Computed values

When the reaction [C5H14NSi]* + Hf(NMe2)4 → NMe2* + [C5H14NSi]Hf(NMe2)3* (Hf(NMe2)4 = tetrakis(dimethylamido)hafnium) at a full inhibitor layer of (dimethylamino)trimethylsilane (bound by SiMe3(NMe2) → SiC5H14N* + ½ H2; 2.0 per nm²) on bare W(110) (1.48 nm² cell) is calculated with r2SCAN+rVV10, the Bader charge on the reacting W atom in the transition state is 0.31 e and the Bader charge on the reacting Hf atom in the transition state is 2.40 e.